According to HISS, a Pd-on-Ag substitution in orthorhombic Ag2NiGaF8 in Cmmm (substituted fraction x = 1/4) (remark: doubtful: the cell isn't fully relaxed) has a DOS within ~0.4 eV of E_F of 0.000 states/eV per atom, a M_tot per cell of 1 μB and a highest spin magnetic moment among all atomic sites of 1.804 μB. At the hybrid DFT (HSE06) level, a (11-20) slab of trigonal barium metatantalate in P-31m (10.7 Å thin film) shows a calculated energy band gap of 5.7 eV. Experiment gives bulk BaTa2O6 (orthorhombic) a band gap of 4.1 eV. According to DFT (LDA), rhombohedral potassium metaborate in R-3c has a calculated width of the largest electronic gap close to E_F of 3.914 eV and a calculated gap between the highest occupied and lowest unoccupied levels of 3.914 eV. At the hybrid DFT (HSE06) level, a P-on-O substitution (3-fold site) in fergusonite gadolinium niobate (substituted fraction x = 1/16) (remark: doubtful: the run may have ended in a false, metastable or unconverged electronic or spin state) shows a M_tot per cell of 29 μB. At the HISS level, a (110) slab of tetragonal ScZrAl in I4mm (11.1 Å thin film) shows a calculated energy band gap of 0.0 eV. At the DFT (r2SCAN) level, monoclinic Sr2Ni5PdSn in Cm shows an E_form of -0.1 eV atom⁻¹. At the optPBE-vdW level, an Au-on-Pd substitution (site 2 of 4) in tetragonal YV2Pd9 in P4/mmm (substituted fraction x = 1/18) (remark: doubtful: it includes the strain energy of another functional's geometry) shows a substitution energy E_sub of 0.2 eV. According to DFT-PBEsol, a Mn-on-W substitution in orthorhombic tungsten diphosphide in Cmc2_1 (substituted fraction x = 1/12) has a unit-cell parameter a of 3.130 angstrom, a lattice parameter b of 11.10 angstrom, a c-axis length of 4.943 angstrom, an average nearest-neighbor distance at the 7-coordinate dopant site of 2.411 angstrom and a ΔV/V (per-atom volumes) of -1.096 %.